First-principles data

Within PET-OMat-S (machine-learned potential), Y₄P₃Bi (Cmmm) is found to have a bulk modulus of 73 GPa.